Simulation summary

optB88-vdW//rev-vdW-DF2 gives CH3CH2C* → CH3CHC* + H* on Ru(0001) (remark: the same calculation in rev-vdW-DF2 missed its lab check) an activation barrier from the adsorbed reactant of 0.46 eV.